{"formula": "Zr3TiSeTe7", "sg": "P3m1", "case": "phosphorus substituting for tellurium (site 6 of 7), site fraction 1/21", "xc": "MS0", "remark": "doubtful: it includes the strain energy of another functional's geometry", "substitution energy [eV]": 0.72}
{"formula": "Zr2TiMoC4", "sg": "P-1", "case": "silicon substituting for carbon (next to 2 Mo, 1 Ti and 3 Zr), site fraction 1/16", "xc": "hybrid DFT (HSE06)", "substitution energy [eV]": 1.98}